Formula  Space group  Case  Functional  Result
HfZr2PtAu2Al3  Amm2  Ag substituting for Au, 25% Ag  HSE06  density of states within about 0.4 eV of the Fermi level 0.307 states/eV per atom
tetragonal Pd2NiAu  P4/mmm, #123  substitutional silver impurity at the gold site (Ag_Au), x_Ag = 12.5%  WC  density of states within about 0.4 eV of the Fermi level 1.107 states/eV per atom; spin polarisation near the Fermi level -54.99 %; net spin moment of the cell 10.51 μB; largest spin moment on one atom 0.882 μB
trigonal MgCu2Zn3O6  P31m, #157  -  PBEsol  density of states within about 0.4 eV of the Fermi level 0.532 states/eV per atom; spin polarisation near the Fermi level -46.67 %; largest spin moment on one atom 0.588 μB
tetragonal Nb5MoSn2  P-4m2, #115  -  r2SCAN+D3(BJ)-ATM  density of states within about 0.4 eV of the Fermi level 0.955 states/eV per atom